crystal, symmetry, method, result
Lu2Ta2O7, Fd-3m, r²SCAN, Bader partial charge averaged over Lu sites 2.24 e; Bader partial charge averaged over Ta sites 2.62 e; Bader partial charge averaged over O sites -1.39 e
Zr2Pt4Al3, Cmce, r²SCAN, Bader partial charge averaged over Zr sites 1.80 e; Bader partial charge averaged over Pt sites -2.40 e; Bader partial charge averaged over Al sites 2.01 e
Na3Ca2TaS6, C2/m, r²SCAN, Bader partial charge averaged over Na sites 0.87 e; Bader partial charge averaged over Ca sites 1.50 e; Bader partial charge averaged over Ta sites 2.32 e; Bader partial charge averaged over S sites -1.32 e
Pd5AuAl, P4/mmm, r²SCAN, Bader partial charge averaged over Pd sites -0.37 e; Bader partial charge averaged over Au sites -0.17 e; Bader partial charge averaged over Al sites 2.04 e
CrMnAlC, P-3m1, r²SCAN, Bader partial charge averaged over Cr sites 0.39 e; Bader partial charge averaged over Mn sites 0.51 e; Bader partial charge averaged over Al sites 0.52 e; Bader partial charge averaged over C sites -1.42 e
TiNiPt6, P4/mmm, r²SCAN, Bader partial charge averaged over Ti sites 1.70 e; Bader partial charge averaged over Ni sites 0.54 e; Bader partial charge averaged over Pt sites -0.37 e
CoPtSbO6, P42nm, r2SCAN+U, Bader partial charge averaged over Co sites 1.79 e; Bader partial charge averaged over Pt sites 1.75 e; Bader partial charge averaged over Sb sites 3.05 e; Bader partial charge averaged over O sites -1.10 e
Ca3MnGa3Ge2, P-62m, r²SCAN, Bader partial charge averaged over Ca sites 1.33 e; Bader partial charge averaged over Mn sites 0.00 e; Bader partial charge averaged over Ga sites -0.45 e; Bader partial charge averaged over Ge sites -1.33 e
C17H15ClN2O5, P-1, r2SCAN+rVV10, Bader partial charge averaged over C sites 0.27 e; Bader partial charge averaged over H sites 0.07 e; Bader partial charge averaged over O sites -0.90 e; Bader partial charge averaged over N sites -0.43 e; Bader partial charge averaged over Cl sites -0.27 e
Na2Rh2SnO6, C2/m, r²SCAN, Bader partial charge averaged over Na sites 0.88 e; Bader partial charge averaged over Rh sites 1.30 e; Bader partial charge averaged over Sn sites 2.44 e; Bader partial charge averaged over O sites -1.14 e
YPtCu, Cmcm, r²SCAN, Bader partial charge averaged over Y sites 1.74 e; Bader partial charge averaged over Pt sites -1.60 e; Bader partial charge averaged over Cu sites -0.14 e
CuCdPtO4, Imma, r2SCAN+U, Bader partial charge averaged over Cu sites 1.21 e; Bader partial charge averaged over Cd sites 1.28 e; Bader partial charge averaged over Pt sites 1.61 e; Bader partial charge averaged over O sites -1.02 e
Mg2NiGa6, C2/m, r²SCAN, Bader partial charge averaged over Mg sites 1.59 e; Bader partial charge averaged over Ni sites -0.74 e; Bader partial charge averaged over Ga sites -0.41 e
TiWCr, I4mm, r²SCAN, Bader partial charge averaged over Ti sites 1.13 e; Bader partial charge averaged over W sites -0.91 e; Bader partial charge averaged over Cr sites -0.22 e
CdSbS2Br, C2/m, r²SCAN, Bader partial charge averaged over Cd sites 1.05 e; Bader partial charge averaged over Sb sites 1.31 e; Bader partial charge averaged over S sites -0.88 e; Bader partial charge averaged over Br sites -0.59 e
PrRu2B2, Fddd, r²SCAN, Bader partial charge averaged over Pr sites 1.64 e; Bader partial charge averaged over Ru sites -0.46 e; Bader partial charge averaged over B sites -0.36 e
calcium thioaluminate (CaAl2S4), Fddd, r²SCAN, Bader partial charge averaged over Ca sites 1.59 e; Bader partial charge averaged over Al sites 2.35 e; Bader partial charge averaged over S sites -1.57 e
Sr3Ca5Mn8O21, P1, r2SCAN+U, Bader partial charge averaged over Sr sites 1.59 e; Bader partial charge averaged over Ca sites 1.60 e; Bader partial charge averaged over Mn sites 1.79 e; Bader partial charge averaged over O sites -1.29 e
Rb2Sc2HfTe6, C2/m, r2SCAN+rVV10, Bader partial charge averaged over Rb sites 0.79 e; Bader partial charge averaged over Sc sites 1.70 e; Bader partial charge averaged over Hf sites 1.90 e; Bader partial charge averaged over Te sites -1.15 e
Li2RhH4, I4/mmm, r²SCAN, Bader partial charge averaged over Li sites 0.89 e; Bader partial charge averaged over Rh sites -0.16 e; Bader partial charge averaged over H sites -0.41 e
CaPd5Si, P4/mmm, r²SCAN, Bader partial charge averaged over Ca sites 1.33 e; Bader partial charge averaged over Pd sites -0.47 e; Bader partial charge averaged over Si sites 1.00 e
Ni3RhCu, P21/m, r²SCAN, Bader partial charge averaged over Ni sites 0.06 e; Bader partial charge averaged over Rh sites -0.25 e; Bader partial charge averaged over Cu sites 0.06 e
Zr2InBi2, P4/mbm, r2SCAN+rVV10, Bader partial charge averaged over Zr sites 1.23 e; Bader partial charge averaged over In sites -0.41 e; Bader partial charge averaged over Bi sites -1.02 e
Hf6FeRh5, Cmmm, r²SCAN, Bader partial charge averaged over Hf sites 1.55 e; Bader partial charge averaged over Fe sites -0.99 e; Bader partial charge averaged over Rh sites -1.67 e
AgTaTeO6, P-31c, r²SCAN, Bader partial charge averaged over Ag sites 0.79 e; Bader partial charge averaged over Ta sites 3.01 e; Bader partial charge averaged over Te sites 3.41 e; Bader partial charge averaged over O sites -1.20 e
Mn5OF11, P1, r2SCAN+U, Bader partial charge averaged over Mn sites 1.87 e; Bader partial charge averaged over O sites -1.08 e; Bader partial charge averaged over F sites -0.75 e
LiFeMoO4Cl, P21/m, r2SCAN+U, Bader partial charge averaged over Li sites 0.91 e; Bader partial charge averaged over Fe sites 1.51 e; Bader partial charge averaged over Mo sites 2.79 e; Bader partial charge averaged over O sites -1.11 e; Bader partial charge averaged over Cl sites -0.78 e
Pb8Te, I4/mmm, r²SCAN, Bader partial charge averaged over Pb sites 0.08 e; Bader partial charge averaged over Te sites -0.64 e
RbBaGaTe3, Cmcm, r2SCAN+rVV10, Bader partial charge averaged over Rb sites 0.80 e; Bader partial charge averaged over Ba sites 1.41 e; Bader partial charge averaged over Ga sites 0.62 e; Bader partial charge averaged over Te sites -0.94 e
AgVSe2, Pbcm, r²SCAN, Bader partial charge averaged over Ag sites 0.25 e; Bader partial charge averaged over V sites 1.33 e; Bader partial charge averaged over Se sites -0.79 e
LiDySn, P63mc, r²SCAN, Bader partial charge averaged over Li sites 0.84 e; Bader partial charge averaged over Dy sites 1.44 e; Bader partial charge averaged over Sn sites -2.28 e
Sr2LaZn2, P4/mbm, r²SCAN, Bader partial charge averaged over Sr sites 1.19 e; Bader partial charge averaged over La sites 0.36 e; Bader partial charge averaged over Zn sites -1.37 e